Simulation summary

zincblende beryllium monosulfide, +2% axial strain along [110] at fixed cross-section by HSE12s -> calculated bandgap 4.0 eV; vs measured: unstrained BeS (F-43m): band gap = 5.5 eV